Calculated properties

Co8FeRu5Ni2 [I-42m] was studied in DFT (r2SCAN) (remark: doubtful), where its Co4Fe3Ni–Co4Ru3Ni mixing energy (P-4m2 endmembers as reference) equals 13.73 meV/atom.